Simulation summary

| crystal | system | method | shortest Si-Mo bond length between adsorbate and surface [angstrom] | shortest F-Mo bond length between adsorbate and surface [angstrom] | largest change in Si-F bond length on adsorption [angstrom] |
|---|---|---|---|---|---|
| SiF2 adsorbed on bare Mo(110) | coverage 0.89 per nm², intact | r²SCAN+rVV10 | 2.45 | 2.40 | 0.077 |